{"formula": "PdPtSn4", "sg": "P4/mmm", "xc": "r2SCAN meta-GGA", "DOS at EF with SOC [per eV per atom]": 0.32}
{"formula": "Ca2HgOsO6", "sg": "R3", "xc": "r2SCAN meta-GGA", "average Bader charge of Ca [e]": 1.61, "average Bader charge of Hg [e]": 0.90, "average Bader charge of Os [e]": 2.55, "average Bader charge of O [e]": -1.11}
{"formula": "Li2YPuS4", "sg": "P2/m", "xc": "r2SCAN meta-GGA", "enthalpy of formation [eV per atom]": -2.01}
{"formula": "K2LiCoCl6", "sg": "P-3m1", "xc": "r2SCAN+U+rVV10", "calculated band gap [eV]": 2.17}
{"formula": "K2MgPb", "sg": "Cmcm", "xc": "r2SCAN meta-GGA", "enthalpy of formation [eV per atom]": -0.24}
{"formula": "Ca5Pd2Au2", "sg": "Cmce", "xc": "r2SCAN meta-GGA", "L* (CIELAB colour)": 80, "CIE 1976 a* coordinate": 0.00, "CIELAB b*": 14, "C*ab": 14}
{"formula": "PbTaNbO6", "sg": "P-31c", "xc": "HSE06 hybrid DFT", "calculated direct band gap [eV]": 3.83, "calculated Eg^SOC [eV]": 3.31, "calculated SOC-corrected minimum direct gap [eV]": 3.53}
{"formula": "CaRhZn2", "sg": "Cmcm", "xc": "r2SCAN meta-GGA", "nearest-neighbour bond length d(Rh–Zn) [Å]": 2.54, "nearest-neighbour bond length d(Ca–Rh) [Å]": 2.90}